Computed values

RPBE//rev-vdW-DF2 predicts that the reaction Ru(acac)2(CO)2(g) + 4/3 Al(CH3)3(g) → RuAl(s) + 1/3 Al(acac)(CH3)2(g) + 5/3 CH3CCC(CH3)O(g) + 17/6 CO(g) + 5/2 CH4(g) + 5/6 H2O(g) (acac: acetylacetonate) (remark: this method missed its lab check, putting depositions too far uphill) has a reaction energy without zero-point or thermal corrections of 2.24 eV, a reaction Gibbs energy at 200 °C with all gaseous species at partial pressures of 1 bar of -2.22 eV, a reaction Gibbs energy at 300 °C with all gaseous species at partial pressures of 1 bar of -3.08 eV and a reaction Gibbs energy at 400 °C with all gaseous species at partial pressures of 1 bar of -3.93 eV.
transition-state theory on r2SCAN+rVV10 (no better than guessing on published processes) gives the initial uptake of (2,4-dimethylpentadienyl)(ethylcyclopentadienyl)ruthenium after the inhibitor pyridine (100 Pa; a full layer wherever it stays) on clean TiN(100) versus amorphous SiO₂ with a surface OH density of 4.1 per nm² (10 Pa precursor partial pressure) (remark: this method missed its lab check on sticking probabilities; first steps on ideal surfaces, not a film's selectivity; one patch of a glass that a learned potential made; the slab has a lower form; this approach missed its lab check on selectivity; uptake on SiO2 is rough; uptake on TiN(100) may be too low) a log10 of the uptake rate on TiN(100) over that on SiO₂ at 250 °C of -64.3 and a log10 of the uptake rate on TiN(100) over that on SiO₂ at 350 °C of -55.0.
rev-vdW-DF2 predicts that Ru(cyclo[CH₂CHCHCHCHCH])(CO)₃/Ru(0001) (remark: some starts fell apart, so it may be short-lived) has a shortest Ru_ads–Ru_surf distance of 2.72 angstrom, a d(C_ads–Ru_surf), shortest of 2.06 angstrom, a d(H_ads–Ru_surf), shortest of 1.94 angstrom, a d(O_ads–Ru_surf), shortest of 2.15 angstrom, a longest ruthenium-carbon bond length in the adsorbate of 2.27 angstrom and a max. C-C bond length (adsorbate) of 1.53 angstrom.
rev-vdW-DF2 gives tantalum substituting for tungsten next to one hydrogen adatom in free-standing monolayer 2H-WSe₂ (remark: the same atoms are lower as another defect; such values missed their lab check) a (0/−1) CTL above the VBM of 1.75 eV, a (0/−1) CTL below the CBM of -0.15 eV, a defect level ε(0/-1) with respect to the vacuum level of -3.57 eV, a (−1/−2) CTL above the VBM of 2.09 eV, a (−1/−2) CTL below the CBM of -0.49 eV and a defect level ε(-1/-2) with respect to the vacuum level of -3.22 eV.